{"compound": "Ti substituting for Al at the Σ5 (310)[001] symmetric tilt grain boundary in L12 Al3Sc", "system": "one solute atom per 1.06 nm²", "method": "PBEsol", "remark": "not checked against measurements", "solute binding energy at the most stable site relative to a substitutional site in bulk Al3Sc, negative if bound [eV]": -1.42}